compound	space group	case	method	remark	result
rhombohedral La2SeF2Cl2	R-3m	-	rVV10	-	average electron effective mass 0.88 m_e
NiAs-type magnesium telluride	-	+1.5% biaxial strain in the (0001) plane	r2SCAN+D3(BJ)-ATM	without LO-TO splitting	highest Γ-point phonon frequency 310 1/cm